DFT results

compound & symmetry & case & theory & remark & nearest-neighbor Sr-O distance (charge state +3) [Å] & off-center displacement of Sr (charge state +3) [Å] \\
\hline
rhombohedral FOY & R$\bar{3}$m & Sr at the Y position (Sr$_{Y}$) & DFT (r2SCAN) & this charge state isn't settled & 2.39 & 0.12 \\